[r2SCAN on HSE06 geometries] monoclinic HfO2 (P21/c), Lu on Hf's site next to Ti on Hf's site, charge +2, spin 3/2, about C1 symmetry, nucleus: Hf with 7 O at 2.03 to 2.29 Å, 2.29 Å from the atom with the most spin (remark: hardly checked against measurements for such a metal; the isotropic part lacks core polarization): ¹⁷⁷Hf Fermi contact hyperfine interaction = -10.1 MHz, ¹⁷⁷Hf anisotropic hyperfine parameter b (A∥ = a + 2b) = -0.10 MHz